DFT results

a collision-limit estimate on ωB97M-V//PBE0-D3(BJ) gives the gas-phase reaction Pt(CO)3(CNMe) → Pt(CO)3 + CNMe (CNMe: methyl isocyanide) (remark: not checked against measurements) an upper limit of log10 k∞ (k∞ in s⁻¹) at 200 °C of 10.4, an upper limit of log10 k∞ (k∞ in s⁻¹) at 300 °C of 11.7 and an upper limit of log10 k∞ (k∞ in s⁻¹) at 400 °C of 12.5.
a collision-limit estimate on ωB97M(2)//PBE0-D3(BJ) predicts that the gas-phase reaction SbMe2(NHMe) → SbMe2 + NHMe (remark: not checked against measurements) has an upper limit of log10 k∞ (k∞ in s⁻¹) at 200 °C of -9.1, an upper limit of log10 k∞ (k∞ in s⁻¹) at 300 °C of -4.3 and an upper limit of log10 k∞ (k∞ in s⁻¹) at 400 °C of -0.9.